Calculated properties

## clean TiSi2(001) with the C54 structure, tricarbonyl(trimethylenemethane)ruthenium adsorbed on a full inhibitor layer of trimethoxy(propyl)silane (bound by Si(nPr)(OMe)3 → SiC5H13O2* + CH3O*; 1.3 per nm²), less one molecule per cell,, 1.57 nm² cell
optB88-vdW//r²SCAN+rVV10 results
remark: not checked against measurements; the slab has a lower form
energy of molecular adsorption, with negative values meaning bound: -3.17 eV

## elemental silicon-I, Zn–F defect pair (Zn(Si)–F(i)), charge +1, spin 1, about Cs symmetry, nucleus: Si with 3 Si at 2.32 to 2.34 Å and 1 Zn at 2.42 Å, 4.2 Å from the atom with the most spin, mean of 2 alike
DD-PBE0 on HSE06 geometries results
remark: the ground state is unsure; not fully relaxed; sensitive to the k-mesh; the isotropic part lacks core polarization
²⁹Si Fermi contact term: -15.5 MHz
anisotropic part b of the silicon-29 hyperfine interaction (where A∥ = a + 2b): -13.0 MHz

## alpha-aluminum(III) oxide in No. 167, substitutional C on the O site (CO), charge +1, spin 1/2, about C1 symmetry, nucleus: O with 4 Al at 1.83 to 1.99 Å, 2.51 Å from the atom with the most spin
r²SCAN on HSE06 geometries results
remark: this charge is never the stable one
¹⁷O quadrupolar coupling constant CQ: 2.39 MHz
Voronoi spin population of the atom: 0.061 electrons

## CH2CNC(ads) on CoSi(100) with Co/Si termination
rev-vdW-DF2 results
net atoms-in-molecules (AIM) charge of the adsorbate: -1.07 e
work function change upon adsorption at one adsorbate per 1.17 nm²: 0.09 eV
maximum harmonic vibrational wavenumber of the adsorbate: 3114 cm-1

## zinc-blende InP in F-43m, Pb on In's site, charge +1
HSE06 results
Pb self-force constant (same in all directions): 10.0 eV/Å²

## monoclinic (P21/c) ZrO2 with Y on 6.25% of the cation sites and compensating vacancies on 1.56% of the O sites, with the dopants filling adjacent cation planes in turn, normal to the polar phase's c axis, stress-free, Zr30Y2O63 cell
PBEsol results
one third of the trace of the static dielectric tensor at fixed strain: 20.2
average ion-clamped dielectric constant ε∞: 5.20
lowest eigenvalue of the clamped static dielectric tensor: 17.0
intermediate principal value of the clamped static dielectric tensor: 20.8
largest principal static εr at constant strain: 22.7

## unfunctionalized TiN(100), ordered monolayer of the phosphonic acid C12H27O3P (R-PO(OH)2 → RPO3H* + ½ H2, R = dodecyl), 4.48 molecules per nm², 2 per cell
optB88-vdW on rev-vdW-DF2 geometries results
remark: not checked against measurements
ΔE_rxn per molecule (vs uncoated surface + gas, negative if favourable): -4.63 eV

## gas-phase reaction SiCl4 + HI → SiCl3I + HCl
ωB97X-D3(BJ) results
first reactant's reacting Si–Cl bond length: 2.02 Å
Mayer bond order of the first reactant's reacting silicon–chlorine bond: 1.25
q(Si) (Hirshfeld, reactant 1): 0.34 e
separation between the H and I atoms of the second reactant's reacting bond: 1.61 Å
Mayer bond order in reactant 2 of the H–I bond involved in the reaction: 0.99

## elementary step CH3CHCH* → CH3CCH* + H* on the N-terminated (10-11) surface of ε-phase TaN
rev-vdW-DF2 results
remark: this method missed its lab check
intrinsic activation energy of the surface step, from the adsorbed reactant: 0.46 eV

## 4H-SiC in P63mc, Ga on C's site, 4H polytype, hexagonal (h) C site, charge -1, no free-carrier scattering, 1e20 defects/cm³, averaged over directions
PBEsol (partly with r²SCAN force constants) + T-matrix and Boltzmann transport results
remark: the same calculation in r2SCAN missed its lab check on dopants that give free carriers; the defect's scattering is probably a little low
phonon thermal conductivity at 300 K with defect-induced force-constant changes but no mass difference: 250 W m⁻¹ K⁻¹

## disilicon dinitride oxide (Si2N2O) in No. 36, vacancy–H defect pair (V(Si)–H(i)), charge -3, atom: N with 2 Si at 1.62 Å, 1.8 Å from the defect
PBEsol ΔSCF on r²SCAN geometries results
remark: such values missed their lab check
N 1s core-level shift relative to the perfect crystal: -4.37 eV

## w-aluminium nitride, Ag interstitial (Ag(i))
DD-RSH-CAM results
remark: a lower state may be missing; a charge may not be stable; this method missed its lab check
most positive stable charge state: 3 e